r²SCAN on r²SCAN+rVV10 geometries run on bare (-111) surface of monoclinic HfO2, O atom (in ClOS; bonded to S, and to Hf of the surface) of reacted SOCl2 (split into ClOS (on Hf and O) and Cl (on Hf)), surface concentration Γ = 0.76 nm⁻² (remark: other products may be lower) finished: Bader atomic charge q(O) in the electronic ground state = -1.25 e, Bader charge on core-ionised O, counting the hole's positive charge = -0.76 e, increase in the adsorbate's Bader electron population with the core hole (an overestimate of the charge transfer) = 0.32
r²SCAN on r²SCAN+rVV10 geometries run on dried a-SiO2 slab with a free OH coverage of 1.4 nm⁻² and strained Si exposed at the surface, surface O atom (bonded to 2 Si, and to Zr of the adsorbate; 0.6 Å below the adsorbate-free surface's top heavy atom) beside intact adsorbed Zr(NEtMe)4, surface concentration Γ = 0.69 nm⁻² (remark: one small patch, and a learned potential made the glass; the surface is metastable, as it has a lower form; at best metastable, as a reacted form is lower) finished: Bader atomic charge q(O) in the electronic ground state = -1.59 e, Bader charge on core-ionised O, counting the hole's positive charge = -0.94 e